{"compound": "stannite Cu2CdGeSe4", "space_group": "No. 121", "system": "Co dopant on a Cu site, sublattice concentration 1/8", "method": "PBEsol", "remark": "doubtful: the k-mesh, or the interpolation on it, may be too coarse", "cell spin magnetic moment [μB]": 2.073}